Calculated properties

[TM] rock-salt HfN in Fm-3m: DOS near EF (about ±0.4 eV) = 0.295 states/eV per atom